Computed values

Calculations on a C_i center in 2H-AlN (charge +1, spin 1/2, about Cs symmetry, nucleus: N with 1 C at 1.24 Å and 2 Al at 1.91 Å, with the most spin) with HSE06 hybrid DFT yield an isotropic ¹⁴N hyperfine coupling a of 13.6 MHz, an axial ¹⁴N hyperfine coupling b (A∥ = a + 2b) of 25.1 MHz, a quadrupole coupling eQVzz/h of ¹⁴N of 2.34 MHz, a field-gradient asymmetry η of 0.79, a net spin on the atom (in its Voronoi cell) of 0.467 electrons and a net s spin on the atom (in its PAW sphere) of 0.010 electrons. Calculations on an As_O center in wurtzite ZnO (charge 0, spin 1/2, about Cs symmetry, nucleus: Zn with 3 O at 1.95 to 1.97 Å and 1 As at 2.33 Å, 2.33 Å from the atom with the most spin) with PBEsol on HSE06 geometries yield a quadrupole coupling eQVzz/h of ⁶⁷Zn of 12.8 MHz and a net spin on the atom (in its Voronoi cell) of 0.040 electrons. With PBEsol ΔSCF on r²SCAN+rVV10 geometries, we obtain for a surface Mo atom (bonded to 2 O and 10 Mo, and to N of the adsorbate; 1.0 Å below the adsorbate-free surface's top heavy atom) beside the adsorbed product of the step Ti(NMe2)4 → Ti(NMe2)3* + NMe2* on Mo(110), with half a layer of O in threefold hollows (2×1) (coverage 0.89 per nm²) (remark: its lab check passed, but had no case like this; the product may have lower forms) a core-level Mo 3d5/2 binding energy (from the Fermi level, calibrated to one measured line) of 228.35 eV and a core-level Mo 3d5/2 binding-energy shift (relative to the substrate's own line) of 0.45 eV. Calculations on an In atom (bonded to 5 O at 2.05 to 2.23 Å) in amorphous In2O3 (defect-free, quenched sample 2) with r²SCAN with semicore states (remark: such values missed their lab check, which had only other elements; a learned potential made the glass) yield a quadrupole coupling C_Q of ¹¹⁵In of -146 MHz. With rev-vdW-DF2, we obtain for F loss from SiF3CH3* to give SiF2CH3* and F* on the Si-terminated (10-11) facet of hexagonal-phase MoSi2 (remark: not checked against measurements) a reaction energy (each species adsorbed separately) of 0.07 eV. With DD-r²SCAN, we obtain for the Va_O–P_Si center in α-quartz SiO2 (net spin 0 μB at charge +3 and 1 μB at charge +2, in a metastable form at charge +2) (remark: it has rearranged away from the named sites; the pair isn't bound at some charges; an unsure charge correction; such values missed their lab check) a relaxation energy (charge +3, from the geometry of charge +2) of 2.17 eV, a Huang Rhys factor (charge +3, from the geometry of charge +2) of 52, an effective phonon energy (charge +3, along the +3/+2 configuration coordinate) of 37 meV, a relaxation energy (charge +2, from the geometry of charge +3) of 2.66 eV, a Huang Rhys factor (charge +2, from the geometry of charge +3) of 50 and an effective phonon energy (charge +2, along the +3/+2 configuration coordinate) of 49 meV. Calculations on an ordered monolayer of the amine C6H7N (R-NH2 → RNH2*, R = phenyl) on adsorbate-free Co(0001) surface (3.81 molecules per nm², 2 per cell) with r²SCAN+rVV10 on rev-vdW-DF2 geometries (remark: not checked against measurements; uncertain by about 0.2 μB) yield a change in the ferromagnetic slab's spin moment on coating of -0.1 μB per molecule. Calculations on a C atom (bonded to 2 H, N and C; one of 2 alike) of intact adsorbed trimethyl(pyrrolidino)silane on bare TiN(100) (coverage 0.86 per nm²) with r²SCAN+rVV10 yield a shortest bond length C-H of 1.09 Å, a longest bond length C-H of 1.10 Å, a bond length C-N of 1.50 Å, a bond length C-C of 1.53 Å and a height above the adsorbate-free surface's top heavy atom of 2.9 Å. Calculations on the reaction of F⁻(aq) with the low-k SiOCH model cluster Si(CH3)(OH)2-OSi(OH)3 that breaks the Si–O bond (3 further explicit waters, etchant at 1 mol/L, associative path) with PBE0-D3(BJ)/SMD//B3LYP-D4 (remark: this method missed its lab check) yield a Gibbs energy barrier at 25 °C (largest rise from the reactants or any minimum reached first) of 67.9 kJ/mol and a log10 of the Eyring rate per bond in s⁻¹ (25 °C, 1 mol/L of etchant) of 0.9. Calculations on gaseous GaMe(OSiMe3) (name: methyl(trimethylsiloxo)gallium) with ωB97M-V//ωB97X-D3(BJ) yield a change in the cation's energy on relaxing from the neutral's geometry of -1.29 eV and a change in the anion's energy on relaxing from the neutral's geometry of -0.45 eV. With rev-vdW-DF2, we obtain for the reaction CH3CH(CH3)O* → CH3C(CH3)O* + H* on Si-terminated C54-TiSi2(111) a C-H distance in the transition state (breaking bond) of 2.01 Å, a magnitude of the transition state's imaginary frequency (rigid slab) of 235 cm-1, a net Bader charge on the adsorbate in the transition state of -0.82 e and a zero-point correction to the forward barrier of -0.21 eV. With a collision-limit estimate on ωB97M(2)//PBE0-D3(BJ) with Lindemann falloff, we obtain for the gas-phase reaction NbBr4 → NbBr3 + Br (remark: not checked against measurements) a log10 of an upper bound on the rate constant in s⁻¹ (300 °C, in 100 Pa of N2) of -14.6. With r2SCAN meta-GGA, we obtain for interstitial nitrogen atom at a 90° Shockley partial dislocation in Si (Fd-3m) (Burgers vector 1/6⟨112⟩, line along ⟨110⟩, glide plane (111), core structure: glide set, with the double-period reconstruction, one defect per 15.4 Å of line) a distance from N to its nearest atom (in the bulk, charge 0) of 1.72 Å, a Löwdin charge of N (in the bulk, charge 0) of -0.94 e, a Hirshfeld moment of N (in the bulk, charge 0) of 0.04 μB and a relaxation volume (in the bulk, charge 0) of 4.6 Å³. With HSE06 on r²SCAN geometries, we obtain for an In atom (bonded to 6 O at 2.08 to 2.45 Å) in amorphous InGaZnO4 (cooled at 270 K/ps) (defect-free, quenched sample 5) (remark: such values missed their lab check, which had only other elements; a learned potential made the glass) a quadrupole coupling C_Q of ¹¹⁵In of -281 MHz. Calculations on the reaction Ir(CH2CHCH2)2* → Ir(CH2CHCH2)(CH2CCH2)* + H* on Ir(111) with rev-vdW-DF2 (remark: this method missed its lab check; the barrier may be far too high, as the path may not begin at the reactant's lowest pose) yield an activation barrier from the adsorbed reactant of 0.50 eV. Calculations on the gas-phase insertion WH2Cp2 + SiH2 → WH(SiH3)Cp2 with transition-state theory with Eckart tunneling on r²SCAN-D4//ωB97X-D3(BJ) (remark: the same calculation in ωB97M-V missed its lab check on rates; in ωB97M-V at 300 °C it's limited by collisions, so only an upper bound; overstated, as the saddle lies below the reactants; may be far slower at low pressure) yield a log10 of the rate constant in cm³ molecule⁻¹ s⁻¹ (100 °C, high-pressure limit) of -9.4, a log10 of the rate constant in cm³ molecule⁻¹ s⁻¹ (200 °C, high-pressure limit) of -9.3, a log10 of the rate constant in cm³ molecule⁻¹ s⁻¹ (300 °C, high-pressure limit) of -9.3 and a log10 of the rate constant in cm³ molecule⁻¹ s⁻¹ (400 °C, high-pressure limit) of -9.2. With BEEF-vdW on rescaled rev-vdW-DF2 geometries, we obtain for F-doped stepped Rh(211) (one dopant atom on the Rh site 0.7 Å below the surface) (F relaxes off the site) (remark: the same calculation in rev-vdW-DF2 missed its lab check on pure metals; metastable, as the impurity lies lower away from the site) a substitution energy (F taken from gaseous HF minus ½ H2, Rh returned to solid Rh) of 1.15 eV and a segregation energy (from the like site 4.5 Å deep, negative if this site is favored) of -2.35 eV. Calculations on monoclinic (P21/c) HfO2 with Fe on 18.8% of the cation sites and compensating vacancies on 4.69% of the O sites (stress-free, one quasi-random Hf26Fe6O61 cell) with DFT (PBEsol) (remark: the gap is narrow, which makes responses unsure; an electronic state is unsure) yield a mean static permittivity (at fixed strain) of 19.4, a lowest principal static permittivity (at fixed strain) of 16.6, a middle principal static permittivity (at fixed strain) of 20.4 and a highest principal static permittivity (at fixed strain) of 21.1. With r²SCAN+rVV10, we obtain for polar orthorhombic (Pca21) ZrO2 with Mg on 3.12% of the cation sites and Ta on 6.25% of the cation sites (stress-free, one quasi-random Zr29Ta2MgO64 cell) a mean Bader charge of Ta of 3.04 e, a mean Bader charge of Zr of 2.69 e, a mean Bader charge of Mg of 1.78 e and a mean Bader charge of O of -1.34 e. With r²SCAN+rVV10, we obtain for aluminum and silicon co-doped monoclinic ZrO2 (P21/c) on 6.25% and 3.12% of cation sites respectively, with 1.56% of O sites vacant for charge compensation (stress-free, one quasi-random Zr29Al2SiO63 cell) (remark: not checked against measurements; the monoclinic phase is strongly distorted) a Hill bulk modulus of 176 GPa and a Hill shear modulus of 81 GPa. Calculations on a free pair of neutral helium and strontium atoms (lowest electronic state found, classical scattering by the repulsive part of the potential, by centre-of-mass energy) with scalar-relativistic ωB97M-V (remark: not checked against measurements) yield a momentum-transfer cross section (at 100 eV) of 1.70 Å², a momentum-transfer cross section (at 300 eV) of 0.810 Å², a momentum-transfer cross section (at 1000 eV) of 0.299 Å² and a momentum-transfer cross section (at 3000 eV) of 0.103 Å². Calculations on a free pair of neutral rubidium and tin atoms (lowest electronic state found, spin-unrestricted) with scalar-relativistic r²SCAN yield a net number of unpaired spins (2.2 Å apart) of 1, a net number of unpaired spins (2.4 Å apart) of 3, a net number of unpaired spins (2.6 Å apart) of 3 and a net number of unpaired spins (2.8 Å apart) of 3. Calculations on CaPd2As2 (I4/mmm) (r2SCAN structure) with r²SCAN with spin–orbit coupling + Boltzmann transport with a constant mean free path (remark: not checked against measurements) yield a transverse orbital magnetoresistance Δρ/ρ (averaged over three axes, with field times mean free path at 100 T nm) of 0.47 %, a transverse orbital magnetoresistance Δρ/ρ (averaged over three axes, with field times mean free path at 1000 T nm) of 19 %, a longitudinal orbital magnetoresistance Δρ/ρ (averaged over three axes, with field times mean free path at 100 T nm) of 0.20 % and a longitudinal orbital magnetoresistance Δρ/ρ (averaged over three axes, with field times mean free path at 1000 T nm) of 9.3 %. Calculations on the reaction [C2H2N3]H* + HfCl4 → [C2H2N3]HfCl3* + HCl at a full inhibitor layer of 1,2,4-triazole (bound by triazole → C2H3N3*; 3.8 per nm²) on Ru(0001) (clean surface) (1.57 nm² cell, gas at 10 Pa) with transition-state theory on rev-vdW-DF2//r²SCAN+rVV10 (remark: not checked against measurements; from a constrained structure, not a true saddle; the true top may be higher; with estimated vibrations) yield a Arrhenius activation energy of the reaction from the adsorbed state (250 °C) of 1.59 eV, a log10 of the rate constant of the reaction from the adsorbed state in s⁻¹ (250 °C) of -2.2 and a log10 of the reaction probability per collision (250 °C) of -0.1.